DFT results

| Compound | System | Theory | Remark | ΔE_sub [eV] |
|---|---|---|---|---|
| w-BN | O-for-N substitution, 1 of 18 replaced | DFT-PBEsol | doubtful: it includes the strain energy of another functional's geometry | 3.33 |